| Compound | Space group | Case | Method | Remark | Result |
|---|---|---|---|---|---|
| V3Cu2 | I4/mmm | nickel replacing copper, substituted fraction x = 1/10 | HSE06 | - | electronic DOS in a window of about ±0.4 eV centered on the Fermi energy 0.524 states/eV per atom |
| LaRhPdGa2 | I-4m2 | - | HSE06 | - | electronic DOS in a window of about ±0.4 eV centered on the Fermi energy 0.462 states/eV per atom |
| Ni6AuIn4Bi | P-6m2 | lead replacing indium (site 2 of 3), substituted fraction x = 1/12 | BEEF-vdW | - | electronic DOS in a window of about ±0.4 eV centered on the Fermi energy 0.608 states/eV per atom |
| Y8Pt3PSe4 | R-3m | lead replacing platinum, substituted fraction x = 1/6 | MS-PBEl | - | electronic DOS in a window of about ±0.4 eV centered on the Fermi energy 0.573 states/eV per atom |
| Sc3Pd4Ag | R-3m | cobalt replacing palladium (next to 3 Ag, 6 Pd and 5 Sc), substituted fraction x = 1/16 | WC | - | electronic DOS in a window of about ±0.4 eV centered on the Fermi energy 0.624 states/eV per atom |
| (110)-oriented BaCa3Ge2 surface | Pmc21 | 8.6-Å-thick slab | optPBE-vdW | - | electron affinity χ 2.56 eV |
| PbMn2O6 | P-31m | Al substituting for Mn, 1 in 6 | PBEsol | not the ground state | length of lattice vector a 4.917 Å; lattice constant c 4.580 Å; average nearest-neighbor distance at the 6-coordinate dopant site 1.881 Å; relative change in mean atomic volume -1.416 % |
| Al5As3Sb2 | Cm | Sn substituting for Sb, 1 in 6 | mBJ | doubtful: the moment doesn't fit the electron count, so bands are partly filled on this k-mesh | computed largest gap near EF 0.663 eV; computed gap between the highest occupied and lowest unoccupied levels 0.000 eV |